DFT results

When an In atom (bonded to 4 O; 2.58 Å from the defect) at interstitial H (charge -1; as a hydroxyl; nearest metals Ga at 2.5 Å, Zn at 2.5 Å, In at 2.6 Å, In at 2.6 Å and Zn at 3.3 Å) in InGaZnO4 quenched into the amorphous state at 3 K ps⁻¹ is calculated with r2SCAN (remark: not checked against measurements; a learned potential made the glass; it may ionize in a larger cell; metals trap two of the electrons, and in HSE06 such forms are almost never as stable as charge +1; without the cell's charged background, about 0.2 eV higher per unit of positive charge; with the core hole its sign may differ), the initial-state In 1s binding-energy shift (relative to its element's mean in the defect-free film) is -0.26 eV and the initial-state In 1s binding-energy shift (relative to the same atom without the defect) is -0.20 eV.

We ran r2SCAN on Y on Hf's site in monoclinic HfO2 [P21/c] (charge -1, atom: O with 2 Hf at 1.99 to 2.08 Å and 1 Y at 2.17 Å, 2.2 Å from the defect) and found that its Bader charge of O (ground state) is -1.31 e and its change in the Bader charge of O (from the perfect crystal) is -0.02 e.

When Zn substituting for Co at the Σ11 (113)[1-10] symmetric tilt grain boundary in fluorite CoSi2 (1.07 solute atoms per nm²) is calculated with r2SCAN, the shortest Zn-Si distance is 2.46 Å, the shortest Zn-Co distance is 2.57 Å and the expansion normal to the boundary, relative to the clean one is 0.07 Å.

We ran transition-state theory on optB88-vdW//r2SCAN+rVV10 on the reaction Ru(cymene)(chd·H)* + H2 → Ru(chd·H)(H2)* + cymene (with further changes of bonds) on methylated amorphous SiO2 (a model of SiOCH), with 2.8 Si-CH3 and 1.4 OH per nm², carrying the product of O-H* + Ru(cymene)(chd) → O-Ru(cymene)(chd·H)* (1.45 nm² cell, gas at 10 Pa) (remark: not checked against measurements; a lower path may exist; one patch of a glass that a learned potential made; other bonds change too; the slab may have a lower form; with estimated vibrations) and found that its log10 of the net rate per site in s⁻¹, ignoring competing reactions (150 °C) is -11.4, its log10 of the net rate per site in s⁻¹, ignoring competing reactions (250 °C) is -8.5, its log10 of the net rate per site in s⁻¹, ignoring competing reactions (350 °C) is -6.5 and its log10 of the net rate per site in s⁻¹, ignoring competing reactions (450 °C) is -5.1.